Task: estimate the HSE12+SOC result for NbIr5Al4 [#123].
Answer: computed band gap 0.00 eV

Q: What does PBEsol give for Ge3STe2 [#8]?
A: The computed band gap is 0.47 eV.

Task: estimate the HISS+SOC result for ZnGa2SeS3 [#8].
Answer: computed band gap 3.23 eV

Task: estimate the BEEF-vdW result for alpha-Mg2C3 (under biaxial strain of -2.4% in the (001) plane).
Answer: computed band gap 2.04 eV